warwickite-type CoFeO(BO3)
functional: r2SCAN+U and HSE06
centre of the most intense infrared absorption band: 1150 cm-1
maximum IR mode intensity: 1560 km/mol
total infrared intensity: 5985 km/mol
max. polar LO freq.: 1429 cm-1

Tutton salt Cs2Ni(SO4)2·6H2O
functional: r2SCAN+U and HSE06
centre of the most intense infrared absorption band: 3393 cm-1
maximum IR mode intensity: 3291 km/mol
total infrared intensity: 27836 km/mol
max. polar LO freq.: 3508 cm-1

BaYCuSeS2 (space group Cmcm)
functional: r2SCAN
centre of the most intense infrared absorption band: 197 cm-1
maximum IR mode intensity: 604 km/mol
total infrared intensity: 1959 km/mol
max. polar LO freq.: 291 cm-1

ZnNiSi2O6 (space group C2/c)
functional: r2SCAN+U and HSE06
centre of the most intense infrared absorption band: 892 cm-1
maximum IR mode intensity: 1385 km/mol
total infrared intensity: 6872 km/mol
max. polar LO freq.: 1129 cm-1

B1 Mg2 N3 Zn1 (space group P63/mmc)
functional: r2SCAN
centre of the most intense infrared absorption band: 1802 cm-1
maximum IR mode intensity: 1682 km/mol
total infrared intensity: 5283 km/mol
max. polar LO freq.: 1868 cm-1

RbBrO4 (space group Pnma)
functional: r2SCAN
centre of the most intense infrared absorption band: 872 cm-1
maximum IR mode intensity: 335 km/mol
total infrared intensity: 1296 km/mol
max. polar LO freq.: 931 cm-1

Cu2HgSiTe2S2 (space group C2)
functional: r2SCAN
centre of the most intense infrared absorption band: 409 cm-1
maximum IR mode intensity: 617 km/mol
total infrared intensity: 2209 km/mol
max. polar LO freq.: 483 cm-1

Al3 Ca3 N5 (space group P-1)
functional: r2SCAN
centre of the most intense infrared absorption band: 601 cm-1
maximum IR mode intensity: 2195 km/mol
total infrared intensity: 11254 km/mol
max. polar LO freq.: 873 cm-1

B1 AgBr
functional: r2SCAN
centre of the most intense infrared absorption band: 82 cm-1
maximum IR mode intensity: 141 km/mol
total infrared intensity: 141 km/mol
max. polar LO freq.: 127 cm-1
observed: zone-centre LO phonon 138 cm⁻¹ (NaCl type)

Dy2(SO3)2(SO4)·2H2O (space group C2/c)
functional: r2SCAN
centre of the most intense infrared absorption band: 3512 cm-1
maximum IR mode intensity: 2076 km/mol
total infrared intensity: 15362 km/mol
max. polar LO freq.: 3671 cm-1

Ag2 B2 S1 Se3 (space group C2)
functional: r2SCAN
centre of the most intense infrared absorption band: 604 cm-1
maximum IR mode intensity: 761 km/mol
total infrared intensity: 2527 km/mol
max. polar LO freq.: 647 cm-1

Al1 Ba1 In1 Te4 (space group P4/nbm)
functional: r2SCAN+rVV10 and r2SCAN
centre of the most intense infrared absorption band: 176 cm-1
maximum IR mode intensity: 364 km/mol
total infrared intensity: 1328 km/mol
max. polar LO freq.: 328 cm-1

GeI2 (space group P63mc)
functional: r2SCAN+rVV10 and r2SCAN
centre of the most intense infrared absorption band: 62 cm-1
maximum IR mode intensity: 774 km/mol
total infrared intensity: 824 km/mol
max. polar LO freq.: 188 cm-1

Sr4VMoO8 (space group C2/m)
functional: r2SCAN+U and HSE06
centre of the most intense infrared absorption band: 380 cm-1
maximum IR mode intensity: 3201 km/mol
total infrared intensity: 14724 km/mol
max. polar LO freq.: 746 cm-1

Ba2 In1 Se5 Sm1 (space group Cmc21)
functional: r2SCAN+rVV10 and r2SCAN
centre of the most intense infrared absorption band: 143 cm-1
maximum IR mode intensity: 275 km/mol
total infrared intensity: 1873 km/mol
max. polar LO freq.: 248 cm-1

Cu2 Se3 Si1 Te1 Zn1 (space group Cm)
functional: r2SCAN
centre of the most intense infrared absorption band: 357 cm-1
maximum IR mode intensity: 341 km/mol
total infrared intensity: 1421 km/mol
max. polar LO freq.: 401 cm-1

Cu1 K1 S4 Y2 (space group Cmcm)
functional: r2SCAN
centre of the most intense infrared absorption band: 201 cm-1
maximum IR mode intensity: 990 km/mol
total infrared intensity: 3355 km/mol
max. polar LO freq.: 341 cm-1

Cd1 S1 (space group P63mc)
functional: r2SCAN+rVV10 and r2SCAN
centre of the most intense infrared absorption band: 235 cm-1
maximum IR mode intensity: 365 km/mol
total infrared intensity: 552 km/mol
max. polar LO freq.: 300 cm-1
observed: Cd1 S1 (wurtzite, P63mc): zone-centre LO phonon 307 cm⁻¹ (E1, Raman spectroscopy)

CaMgSiO4 olivine
functional: r2SCAN
centre of the most intense infrared absorption band: 874 cm-1
maximum IR mode intensity: 710 km/mol
total infrared intensity: 4226 km/mol
max. polar LO freq.: 1048 cm-1

BiCrO4F (space group C2/m)
functional: r2SCAN
centre of the most intense infrared absorption band: 794 cm-1
maximum IR mode intensity: 2136 km/mol
total infrared intensity: 7250 km/mol
max. polar LO freq.: 1043 cm-1

Cs4Cu3F10 (space group C2)
functional: r2SCAN and HSE06
centre of the most intense infrared absorption band: 460 cm-1
maximum IR mode intensity: 577 km/mol
total infrared intensity: 2777 km/mol
max. polar LO freq.: 519 cm-1

CaHfO3 (space group Imma)
functional: r2SCAN
centre of the most intense infrared absorption band: 276 cm-1
maximum IR mode intensity: 934 km/mol
total infrared intensity: 5492 km/mol
max. polar LO freq.: 743 cm-1

Ag1 Cu2 F5 (space group Cmcm)
functional: r2SCAN and HSE06
centre of the most intense infrared absorption band: 514 cm-1
maximum IR mode intensity: 471 km/mol
total infrared intensity: 1630 km/mol
max. polar LO freq.: 599 cm-1

Ag2 La2 O2 Se1 Te1 (space group P4mm)
functional: r2SCAN
centre of the most intense infrared absorption band: 277 cm-1
maximum IR mode intensity: 2970 km/mol
total infrared intensity: 5635 km/mol
max. polar LO freq.: 510 cm-1

Al3 Cr1 S6 (space group R3)
functional: r2SCAN and HSE06
centre of the most intense infrared absorption band: 343 cm-1
maximum IR mode intensity: 2830 km/mol
total infrared intensity: 6284 km/mol
max. polar LO freq.: 453 cm-1

Mo1 O4 Y1 (space group C2/c)
functional: PBEsol+U
centre of the most intense infrared absorption band: 646 cm-1
maximum IR mode intensity: 1501 km/mol
total infrared intensity: 7156 km/mol
max. polar LO freq.: 819 cm-1

WMoO6 (space group Amm2)
functional: r2SCAN
centre of the most intense infrared absorption band: 121 cm-1
maximum IR mode intensity: 5362 km/mol
total infrared intensity: 18390 km/mol
max. polar LO freq.: 998 cm-1

Ag2 Ca1 S4 Ti1 (space group I-42m)
functional: r2SCAN
centre of the most intense infrared absorption band: 411 cm-1
maximum IR mode intensity: 1430 km/mol
total infrared intensity: 3343 km/mol
max. polar LO freq.: 450 cm-1

Ag3 Cs1 Gd2 Se5 (space group Cmcm)
functional: r2SCAN+rVV10 and PBEsol
centre of the most intense infrared absorption band: 136 cm-1
maximum IR mode intensity: 440 km/mol
total infrared intensity: 1859 km/mol
max. polar LO freq.: 189 cm-1

Ag3 F6 Pd1 (space group P21/c)
functional: r2SCAN and HSE06
centre of the most intense infrared absorption band: 484 cm-1
maximum IR mode intensity: 435 km/mol
total infrared intensity: 1885 km/mol
max. polar LO freq.: 533 cm-1

Gd2 O1 Se2 (space group Pnma)
functional: r2SCAN and PBEsol
centre of the most intense infrared absorption band: 318 cm-1
maximum IR mode intensity: 597 km/mol
total infrared intensity: 2881 km/mol
max. polar LO freq.: 481 cm-1

O8 Pb2 Ti3 (space group C2/m)
functional: r2SCAN+rVV10 and r2SCAN
centre of the most intense infrared absorption band: 219 cm-1
maximum IR mode intensity: 4632 km/mol
total infrared intensity: 20122 km/mol
max. polar LO freq.: 713 cm-1